Simulation summary

compound & case & functional & remark & result \\
\hline
indium gallium oxide (amorphous, 1 In per 2 Ga) & O atom (bonded to 1 In and 3 Ga; to 1 In and 2 Ga without the defect; 2.80 Å from the defect) at an O vacancy holding one H (charge -1; as H on metal; the missing O was bonded to 1 In and 2 Ga; nearest metals Ga at 1.6 Å, In at 1.7 Å, Ga at 2.1 Å, Ga at 3.2 Å and Ga at 3.8 Å) & r2SCAN & such values missed their lab check; a learned potential made the glass; metals trap two of the electrons, and in HSE06 such forms are almost never as stable as charge +1 & ¹⁷O C_Q 2.91 MHz; η_Q 0.25 \\
amorphous Ga-Zn oxide (Ga:Zn = 2:1) & O atom (bonded to 2 Ga and 1 Zn at 1.82 to 2.03 Å) (the lower in coupling of 2 such), defect-free, quenched sample 3 & r2SCAN & such values missed their lab check; a learned potential made the glass; the sign means little, as η is near 1 & ¹⁷O C_Q -5.14 MHz; η_Q 1 \\
amorphous indium gallium zinc oxide with an atomic ratio of In:Ga:Zn = 2:3:1 & O atom (bonded to 1 In and 2 Ga; 3.65 Å from the defect) at an O vacancy holding two H (charge +2; as one H on metal and a hydroxyl; the missing O was bonded to 1 In and 2 Ga; nearest metals Ga at 1.8 Å, In at 2.2 Å, Ga at 2.5 Å, Ga at 3.4 Å and Ga at 3.8 Å) & r2SCAN & such values missed their lab check; a learned potential made the glass & ¹⁷O C_Q 3.99 MHz; η_Q 0.52 \\
amorphous indium gallium zinc oxide with an atomic ratio of In:Ga:Zn = 10:1:1 & O atom (bonded to 4 In; 3.64 Å from the defect) at an O vacancy holding two H (charge +2; as one H on metal and a hydroxyl; the missing O was bonded to 2 In and 1 Ga; nearest metals Ga at 1.8 Å, In at 2.0 Å, In at 2.3 Å, In at 3.2 Å and In at 3.5 Å) & HSE06 on r2SCAN geometries & such values missed their lab check; a learned potential made the glass & ¹⁷O C_Q 1.71 MHz \\
gallium zinc oxide (amorphous, 5 Ga per 1 Zn) & O atom (bonded to 2 Ga and 1 Zn at 1.84 to 1.96 Å), quenched structure 7, no defects & r2SCAN & such values missed their lab check; a learned potential made the glass & ¹⁷O C_Q 4.74 MHz; η_Q 0.75 \\
gallium zinc oxide (amorphous, 1 Ga per 2 Zn) & O atom (bonded to 4 Zn; 3.01 Å from the defect) at an O vacancy (charge +2; the missing O was bonded to 1 Ga and 3 Zn; nearest metals Zn at 2.1 Å, Ga at 2.3 Å, Zn at 2.5 Å, Zn at 2.7 Å and Zn at 2.9 Å) & r2SCAN & such values missed their lab check; a learned potential made the glass; includes a lasting rearrangement of the glass & ¹⁷O C_Q -1.81 MHz; η_Q 0.29 \\
InGaZnO₄ with an amorphous structure & O atom (bonded to 2 In and 2 Zn; 2.94 Å from the defect) at an O vacancy with one H 2.4 Å away (charge -1; as H on metal; the missing O was bonded to 3 In and 1 Ga; the metals nearest to the vacant site are Ga at 1.4 Å, In at 1.9 Å, In at 2.1 Å, In at 2.5 Å and Ga at 3.4 Å) & HSE06 on r2SCAN geometries & such values missed their lab check; a learned potential made the glass; it may ionize in a larger cell; metals trap two of the electrons, and in HSE06 such forms are almost never as stable as charge +1 & ¹⁷O C_Q 3.80 MHz \\
amorphous Ga-Zn oxide (Ga:Zn = 1:1) & O atom (bonded to 1 Ga and 2 Zn; 3.61 Å from the defect) at an O vacancy (charge +2; the missing O was bonded to 1 Ga and 3 Zn; nearest metals Ga at 2.2 Å, Zn at 2.7 Å, Zn at 2.8 Å, Zn at 2.8 Å and Zn at 3.1 Å) & LAK on r2SCAN geometries & such values missed their lab check; a learned potential made the glass; includes a lasting rearrangement of the glass; the sign means little, as η is near 1 & ¹⁷O C_Q -4.49 MHz \\